First-principles data

r²SCAN, for one domain at 0 K gives aluminum chromium oxide (Al3CrO6) in R3 an absolute c-axis piezoelectric strain coefficient d_33 of 0.2 pC/N.